- Mn3GaC (Pm-3m): DFT-r2SCAN absolute value of eQV_zz/h at the gallium nucleus 5.95 MHz, highest Ga NQR frequency 2.98 MHz, carbon electric field gradient (V_zz) -0.52 ×10²¹ V/m², η_Q(C) 0.00
- BaMg2GaSi (I4mm): DFT-r2SCAN absolute value of eQV_zz/h at the magnesium nucleus 3.31 MHz, highest Mg NQR frequency 0.943 MHz, gallium electric field gradient (V_zz) -0.39 ×10²¹ V/m², η_Q(Ga) 0.00, absolute value of eQV_zz/h at the gallium nucleus 1.63 MHz, highest Ga NQR frequency 0.815 MHz
- Na2CuZnF6 (P21/c): r²SCAN+U absolute value of eQV_zz/h at the copper nucleus 154 MHz, highest Cu NQR frequency 77.5 MHz, zinc electric field gradient (V_zz) 3.59 ×10²¹ V/m², η_Q(Zn) 0.59, absolute value of eQV_zz/h at the zinc nucleus 10.6 MHz, highest Zn NQR frequency 3.00 MHz
- SrRuO4 (I41/amd): DFT-r2SCAN absolute value of eQV_zz/h at the ruthenium nucleus 61.6 MHz, highest Ru NQR frequency 18.5 MHz, oxygen electric field gradient (V_zz) 9.46 ×10²¹ V/m², η_Q(O) 0.03, absolute value of eQV_zz/h at the oxygen nucleus 5.86 MHz, highest O NQR frequency 1.76 MHz
- BaSrBiMgO6 (F-43m): DFT-r2SCAN absolute value of eQV_zz/h at the oxygen nucleus 3.92 MHz, highest O NQR frequency 1.15 MHz
- RbAu2In2 (C2/m): DFT-r2SCAN absolute value of eQV_zz/h at the indium nucleus 83.6 MHz, highest In NQR frequency 13.6 MHz
- CaHfRu6B4 (Pmmm): DFT-r2SCAN absolute value of eQV_zz/h at the hafnium nucleus 1009 MHz, highest Hf NQR frequency 210 MHz
- Hf2Co2Al (Immm): DFT-r2SCAN absolute value of eQV_zz/h at the cobalt nucleus 47.3 MHz, highest Co NQR frequency 10.1 MHz, aluminum electric field gradient (V_zz) 4.05 ×10²¹ V/m², η_Q(Al) 0.59, absolute value of eQV_zz/h at the aluminum nucleus 14.3 MHz, highest Al NQR frequency 4.06 MHz
- C14H28CoN2O12 (P-1): r²SCAN+U+rVV10 absolute value of eQV_zz/h at the cobalt nucleus 127 MHz, highest Co NQR frequency 27.0 MHz
- K2SrTiO4 (Pmn21): DFT-r2SCAN absolute value of eQV_zz/h at the strontium nucleus 26.1 MHz, highest Sr NQR frequency 4.32 MHz, titanium electric field gradient (V_zz) 2.00 ×10²¹ V/m², η_Q(Ti) 0.61, absolute value of eQV_zz/h at the titanium nucleus 11.9 MHz, highest Ti NQR frequency 2.46 MHz
- Ba6Bi2AsN (P21/c): r²SCAN+rVV10 absolute value of eQV_zz/h at the arsenic nucleus 16.4 MHz, highest As NQR frequency 8.53 MHz, nitrogen electric field gradient (V_zz) 0.46 ×10²¹ V/m², η_Q(N) 0.50, absolute value of eQV_zz/h at the nitrogen nucleus 0.228 MHz, highest N NQR frequency 0.199 MHz
- LaTiVO6 (P3): DFT-r2SCAN absolute value of eQV_zz/h at the titanium nucleus 14.6 MHz, highest Ti NQR frequency 3.12 MHz, vanadium electric field gradient (V_zz) 1.76 ×10²¹ V/m², η_Q(V) 0.00, absolute value of eQV_zz/h at the vanadium nucleus 2.21 MHz, highest V NQR frequency 0.474 MHz
- Na4Sc3VSe8 (R-3m): DFT-r2SCAN absolute value of eQV_zz/h at the vanadium nucleus 8.84 MHz, highest V NQR frequency 1.88 MHz
- NaAg3Cl4 (I-42m): r²SCAN+rVV10 absolute value of eQV_zz/h at the chlorine nucleus 13.8 MHz, highest Cl NQR frequency 7.44 MHz
- Rb2MgPa2Te6 (C2/m): r²SCAN+rVV10 absolute value of eQV_zz/h at the magnesium nucleus 0.489 MHz, highest Mg NQR frequency 0.139 MHz
- Ba2CaMg (P4/mmm): DFT-r2SCAN absolute value of eQV_zz/h at the calcium nucleus 0.373 MHz, highest Ca NQR frequency 0.080 MHz, magnesium electric field gradient (V_zz) 0.13 ×10²¹ V/m², η_Q(Mg) 0.00, absolute value of eQV_zz/h at the magnesium nucleus 0.616 MHz, highest Mg NQR frequency 0.185 MHz
- CsTlGeOSe2 (C2/m): r²SCAN+rVV10 absolute value of eQV_zz/h at the oxygen nucleus 5.63 MHz, highest O NQR frequency 1.50 MHz
- Ba2RuO2Se2 (C2/m): DFT-r2SCAN absolute value of eQV_zz/h at the ruthenium nucleus 69.0 MHz, highest Ru NQR frequency 20.5 MHz, oxygen electric field gradient (V_zz) 4.16 ×10²¹ V/m², η_Q(O) 0.28, absolute value of eQV_zz/h at the oxygen nucleus 2.58 MHz, highest O NQR frequency 0.761 MHz
- Zr3O (R-3c): DFT-r2SCAN absolute value of eQV_zz/h at the oxygen nucleus 0.147 MHz, highest O NQR frequency 0.044 MHz
- Ca2YInO (P4/mmm): DFT-r2SCAN absolute value of eQV_zz/h at the oxygen nucleus 0.792 MHz, highest O NQR frequency 0.238 MHz
- CuInSeS (Cc): DFT-r2SCAN absolute value of eQV_zz/h at the sulfur nucleus 10.0 MHz, highest S NQR frequency 5.46 MHz
- Hf2Fe5GeB2 (P4/mbm): DFT-r2SCAN absolute value of eQV_zz/h at the germanium nucleus 21.4 MHz, highest Ge NQR frequency 3.36 MHz, boron electric field gradient (V_zz) -0.24 ×10²¹ V/m², η_Q(B) 0.24, absolute value of eQV_zz/h at the boron nucleus 0.238 MHz, highest B NQR frequency 0.120 MHz
- Au3ZnGa2 (Pmmn): DFT-r2SCAN absolute value of eQV_zz/h at the gallium nucleus 34.0 MHz, highest Ga NQR frequency 17.0 MHz
- RbZnSbTe3 (Cmcm): r²SCAN+rVV10 absolute value of eQV_zz/h at the zinc nucleus 7.05 MHz, highest Zn NQR frequency 2.05 MHz, antimony electric field gradient (V_zz) 3.18 ×10²¹ V/m², η_Q(Sb) 0.07, absolute value of eQV_zz/h at the antimony nucleus 41.7 MHz, highest Sb NQR frequency 12.5 MHz
- LaSF (P-6m2): DFT-r2SCAN absolute value of eQV_zz/h at the sulfur nucleus 1.68 MHz, highest S NQR frequency 0.842 MHz, fluorine electric field gradient (V_zz) -4.71 ×10²¹ V/m², η_Q(F) 0.00
- Cs2OsBrCl5 (I4mm): r²SCAN+rVV10 absolute value of eQV_zz/h at the bromine nucleus 276 MHz, highest Br NQR frequency 138 MHz
- CaMg2In (Pmmn): DFT-r2SCAN absolute value of eQV_zz/h at the magnesium nucleus 3.91 MHz, highest Mg NQR frequency 1.17 MHz, indium electric field gradient (V_zz) 6.75 ×10²¹ V/m², η_Q(In) 0.14, absolute value of eQV_zz/h at the indium nucleus 126 MHz, highest In NQR frequency 21.0 MHz
- Ca3CuZn (C2/m): DFT-r2SCAN absolute value of eQV_zz/h at the zinc nucleus 4.24 MHz, highest Zn NQR frequency 1.21 MHz
- LiMgGe (Pmmn): DFT-r2SCAN absolute value of eQV_zz/h at the magnesium nucleus 1.71 MHz, highest Mg NQR frequency 0.472 MHz, germanium electric field gradient (V_zz) 16.5 ×10²¹ V/m², η_Q(Ge) 0.47, absolute value of eQV_zz/h at the germanium nucleus 78.1 MHz, highest Ge NQR frequency 12.8 MHz
- Bi2NiMnO6 (R3): r²SCAN+U absolute value of eQV_zz/h at the manganese nucleus 3.16 MHz, highest Mn NQR frequency 0.947 MHz
- La2ScRhO6 (P21/c): DFT-r2SCAN absolute value of eQV_zz/h at the scandium nucleus 1.68 MHz, highest Sc NQR frequency 0.346 MHz, rhodium electric field gradient (V_zz) 1.19 ×10²¹ V/m², η_Q(Rh) 0.77
- Sc4Au2ZnGa (R-3m): DFT-r2SCAN absolute value of eQV_zz/h at the gallium nucleus 3.66 MHz, highest Ga NQR frequency 1.83 MHz